{"compound": "CsAg3Cl4", "space_group": "Pm-3m", "method": "GGA-PBEsol", "remark": "doubtful", "hole mass (harmonic mean over directions) [m_e]": 0.915}